We ran PBE+U on CaFe3Mn4O12 in R-3 and found that its lattice parameter a is 10.61 Å and its unit-cell edge length c is 6.473 Å.

We ran PBE on HfAl2SrO6 in Imm2, #44 (-1.5% uniaxial deformation along [100]) and found that its lattice parameter a is 5.304 Å, its lattice parameter b is 7.562 Å, its unit-cell edge length c is 5.276 Å, its density ρ is 6.530 g/cm^3, its average distance from each atom to its closest neighbor is 1.973 Å and its minimum first-shell distance around Sr is 2.316 Å.

We ran r²SCAN on Al9CuAg2 in P4/mmm, #123 (+0.8% (001) biaxial strain) and found that its lattice parameter a is 4.017 Å, its unit-cell edge length c is 11.89 Å, its density ρ is 4.519 g/cm^3, its average distance from each atom to its closest neighbor is 2.795 Å, its minimum first-shell distance around Ag is 2.840 Å and its longest Ag bond length in the first coordination shell is 2.861 Å.

When NiCoGe4 in R-3m, #166 (-1% uniaxial deformation along [0001]) is calculated with PBEsol, the lattice parameter a is 3.985 Å, the unit-cell edge length c is 19.29 Å, the density ρ is 7.664 g/cm^3, the average distance from each atom to its closest neighbor is 2.410 Å, the minimum first-shell distance around Ni is 2.445 Å and the longest Ni bond length in the first coordination shell is 2.450 Å.

We ran PBEsol on TaYO4 in P-4m2, #115 (at p = 4.5 GPa) and found that its lattice parameter a is 3.535 Å, its unit-cell edge length c is 5.276 Å, its density ρ is 8.406 g/cm^3, its average distance from each atom to its closest neighbor is 2.095 Å, its minimum first-shell distance around Ta is 2.022 Å and its longest Ta bond length in the first coordination shell is 2.245 Å. As measured, TaYO4 (phase not stated) at ambient pressure has a density of 7.5 g/cm³ (Nb-activated phosphor).

When MoSeTe in P3m1 is calculated with PBE+D3(BJ), the lattice parameter a is 3.386 Å, the unit-cell edge length c is 26.44 Å, the density ρ is 7.656 g/cm^3 and the average distance from each atom to its closest neighbor is 2.611 Å.

We ran r²SCAN on VNbO4 in Cmmm, #65 (+1.5% uniaxial deformation along [001]) and found that its lattice parameter a is 6.519 Å, its lattice parameter b is 6.617 Å, its unit-cell edge length c is 3.064 Å, its density ρ is 5.223 g/cm^3, its average distance from each atom to its closest neighbor is 1.985 Å and its minimum first-shell distance around Nb is 1.963 Å.

When MgZn3Te4 in Pmm2 is calculated with PBE, the lattice parameter a is 4.422 Å, the lattice parameter b is 8.873 Å, the unit-cell edge length c is 6.270 Å, the density ρ is 4.933 g/cm^3 and the average distance from each atom to its closest neighbor is 2.695 Å.

We ran PBE+D3(BJ) on In3SbS2Se4 in Cm, #8 (+1.5% uniaxial deformation along [100]) and found that its lattice parameter a is 7.010 Å, its lattice parameter b is 3.899 Å, its unit-cell edge length c is 18.51 Å, its density ρ is 5.555 g/cm^3, its average distance from each atom to its closest neighbor is 2.650 Å and its minimum first-shell distance around In is 2.527 Å.

When Nb2Mo2CN3 in P2/m (-2% uniaxial strain along [010]) is calculated with PBE, the lattice parameter a is 5.158 Å, the lattice parameter b is 2.901 Å, the unit-cell edge length c is 5.530 Å, the density ρ is 8.665 g/cm^3, the average distance from each atom to its closest neighbor is 2.173 Å and the minimum first-shell distance around C is 2.158 Å.

When SnGeBi2Te5 in R3m, #160 (+1.2% (0001) biaxial strain) is calculated with rev-vdW-DF2, the lattice parameter a is 4.404 Å, the unit-cell edge length c is 53.86 Å, the density ρ is 6.869 g/cm^3, the average distance from each atom to its closest neighbor is 3.042 Å, the minimum first-shell distance around Te is 2.897 Å and the longest Te bond length in the first coordination shell is 3.306 Å.

When PtFe2Ru in P4/mmm, #123 is calculated with PBEsol, the lattice parameter a is 3.828 Å, the unit-cell edge length c is 3.505 Å, the density ρ is 13.19 g/cm^3 and the average distance from each atom to its closest neighbor is 2.595 Å.